Within r2SCAN+U+rVV10, CrFeO2F2 (Pmm2) is found to have a Fe 3d orbital occupancy per atom of 5.6, a VBM-referenced center of mass of the occupied Fe 3d partial DOS of -6.26 eV, a Cr 3d orbital occupancy per atom of 4.0, a VBM-referenced center of mass of the occupied Cr 3d partial DOS of -2.12 eV, an O 2p orbital occupancy per atom of 5.1 and a VBM-referenced center of mass of the occupied O 2p partial DOS of -3.33 eV.

the Y-Ni-Ru compound Y6Ni2Ru (Immm) was studied in r2SCAN, where its optical reflectivity R at 450 nm equals 53 %, its optical reflectivity R at 550 nm equals 54 %, its optical reflectivity R at 633 nm equals 56 % and its optical reflectivity R at 650 nm equals 56 %.

the calcium plutonium oxide Ca2PuO5 (C2/c) was studied in r2SCAN, where its formation energy equals -3.1 eV atom⁻¹.

Na2CrSe3 (C2/m) was studied in HSE06, where its calculated energy band gap equals 0.0 eV.

Within r2SCAN+U+rVV10, the thallium silver manganese chloride Tl2AgMnCl6 (I4/m) is found to have a calculated SOC-corrected band gap of 0.00 eV.

the potassium platinum telluride K2PtTe2 (Immm) was studied in r2SCAN+rVV10, where its bulk modulus equals 28 GPa.

the Ca-Mg-Pt compound CaMg5Pt2 (Immm) was studied in r2SCAN, where its single-crystal elastic constant C44 equals 13.0 GPa, its single-crystal elastic constant C55 equals 30.9 GPa and its single-crystal elastic constant C66 equals 37.7 GPa.

the V-Ga compound V2Ga (Cmcm) was studied in r2SCAN, where its largest local spin moment inside an integration sphere equals 0.87 Bohr magnetons.

the magnesium zinc chromium oxide Mg6ZnCrO8 (P4/mmm) was studied in r2SCAN+U, where its magnitude of e²qQ/h at the Cr site equals 9.74 MHz and its highest ν_NQR(Cr) equals 4.87 MHz.

the mercury zinc telluride HgZnTe2 (P-4m2) was studied in r2SCAN+rVV10, where its single-crystal elastic constant C11 equals 76.1 GPa, its single-crystal elastic constant C12 equals 25.8 GPa, its single-crystal elastic constant C13 equals 40.4 GPa, its single-crystal elastic constant C33 equals 62.9 GPa, its single-crystal elastic constant C44 equals 24.5 GPa and its single-crystal elastic constant C66 equals 11.0 GPa.

Within r2SCAN, the zirconium nickel arsenide ZrNiAs (P-6m2) is found to have an ε_1 at 633 nm of 6.9 and an absorptive part ε_2 of the complex permittivity for 633 nm light of 16.

AcAsS3 (Pna2_1) was studied in r2SCAN+rVV10, where its electric field gradient V_zz at Ac equals -10.1 ×10²¹ V/m², its EFG asymmetry parameter η at the Ac site equals 0.54, its electric field gradient V_zz at As equals -12.5 ×10²¹ V/m², its EFG asymmetry parameter η at the As site equals 0.27, its magnitude of e²qQ/h at the As site equals 93.7 MHz and its highest ν_NQR(As) equals 47.4 MHz.

Within r2SCAN+rVV10, the strontium copper manganese telluride SrCuMnTe3 (P2_1/m) is found to have a plasma frequency of 1.81 eV, a Fermi velocity v_F (rms) of 2.44 ×10⁵ m/s, a ρ_0 × λ of 40.0 ×10⁻¹⁶ Ω m², a minimum plasma frequency of 1.21 eV, an ω_p,max of 2.39 eV and a ρ × λ (best axis) of 26.3 ×10⁻¹⁶ Ω m².

K2PO4 (P2_1/c) was studied in r2SCAN, where its mean atomic volume equals 16 A^3/atom.

the scandium manganese carbide ScMn2C2 (Fddd) was studied in r2SCAN, where its J_s equals 0.54 T and its spin polarization P at the Fermi energy equals 11 %.

C9H13NO6 (P2_1) was studied in r2SCAN+rVV10 shifted to the HSE06 gap, where its E_onset (direct absorption, α = 1/μm) equals 7.05 eV, its calculated energy difference ΔE (absorption onset minus band gap) equals 0.02 eV, its E_onset (direct absorption, α = 10/μm) equals 7.40 eV, its α_dir(589 nm) equals 0.00 per μm and its ideal solar conversion efficiency of a 0.5 micron thick PV cell without phonon-assisted absorption equals 0.0 %.

Within r2SCAN, the lanthanum nickel germanide La2Ni2Ge3 (Cmcm) is found to have a worst-axis resistivity scaling figure of merit ρ_0 × λ of 55.4 ×10⁻¹⁶ Ω m².

Within r2SCAN, La2RhCuZn4 (Amm2) is found to have a N(E_F) of 0.44 per eV per atom.

K3NaZn2Ge2 (Pm) was studied in r2SCAN, where its Ge 4p orbital occupancy per atom equals 4.1 and its VBM-referenced center of mass of the occupied Ge 4p partial DOS equals -1.39 eV.

Within r2SCAN, Na3LuF7 (Cm) is found to have a formation energy of -3.2 eV atom⁻¹.

the strontium palladium hydride Sr2PdH6 (I4/mmm) was studied in r2SCAN, where its average net Bader charge per Sr atom equals 1.49 e, its average net Bader charge per Pd atom equals -0.14 e and its average net Bader charge per H atom equals -0.47 e.

ZrTaCo2Ir2Zn2 (P-4m2) was studied in r2SCAN, where its absolute value of the spin moment μ_S at the Co site (SOC included) equals 1.38 Bohr magnetons.

Within r2SCAN+rVV10, the sodium lithium niobium chloride NaLiNbCl6 (P-31c) is found to have a hole effective mass in the ab plane of 4.2 mₑ and a hole effective mass along the c axis of 5.5 mₑ.

the niobium iridium boride NbIrB3 (Cmcm) was studied in r2SCAN, where its single-crystal elastic constant C11 equals 519 GPa, its single-crystal elastic constant C12 equals 196 GPa, its single-crystal elastic constant C13 equals 212 GPa, its single-crystal elastic constant C22 equals 629 GPa, its single-crystal elastic constant C23 equals 202 GPa and its single-crystal elastic constant C33 equals 496 GPa.

Within r2SCAN, the Ru-Rh-Pd compound RuRh2Pd2 (P-3m1) is found to have a minimum ruthenium–rhodium bond distance d_min of 2.63 Å and a shortest Pd–Pd distance of 2.70 Å.

Within r2SCAN, Sc5CoIr4 (P4/mmm) is found to have an electric field gradient V_zz at Co of 1.65 ×10²¹ V/m², an EFG asymmetry parameter η at the Co site of 0.00, a magnitude of e²qQ/h at the Co site of 16.8 MHz and a highest ν_NQR(Co) of 3.59 MHz.

Within HSE06, NaLuSe2O8 (C2/m) is found to have a calculated minimum direct energy gap of 5.68 eV and a calculated SOC-corrected band gap of 5.66 eV.

the Pd-In compound PdIn2 (Fddd) was studied in r2SCAN, where its Pd-4d N(E_F) per eV per Pd atom equals 0.17, its In-5s N(E_F) per eV per In atom equals 0.082 and its In-5p N(E_F) per eV per In atom equals 0.28.

Within r2SCAN, La5Pd2Au5 (C2/m) is found to have a plasma frequency of 3.02 eV, a Fermi velocity v_F (rms) of 3.90 ×10⁵ m/s, a ρ_0 × λ of 22.4 ×10⁻¹⁶ Ω m², a minimum plasma frequency of 2.30 eV, an ω_p,max of 3.61 eV and a ρ × λ (best axis) of 16.1 ×10⁻¹⁶ Ω m².

Within r2SCAN, Pd7Pt2 (P-31m) is found to have an ε″ (interband, 0.5 eV) of 77, an ε″ (interband, 0.75 eV) of 56, an ε″ (interband, 1 eV) of 43, an ε″ (interband, 1.25 eV) of 36, an ε″ (interband, 1.5 eV) of 30 and an ε″ (interband, 2 eV) of 18.

Within r2SCAN, the Au-Bi compound Au6Bi5 (Cmmm) is found to have a ⟨V_Bader⟩(Au) of 23.3 Å^3 and a ⟨V_Bader⟩(Bi) of 25.1 Å^3.

Within r2SCAN, the Ca-Y-Pt compound CaY2Pt2 (P4/mbm) is found to have an electric field gradient V_zz at Ca of 2.98 ×10²¹ V/m², an EFG asymmetry parameter η at the Ca site of 0.00, a magnitude of e²qQ/h at the Ca site of 2.94 MHz, a highest ν_NQR(Ca) of 0.630 MHz, an electric field gradient V_zz at Y of 6.11 ×10²¹ V/m² and an EFG asymmetry parameter η at the Y site of 0.26.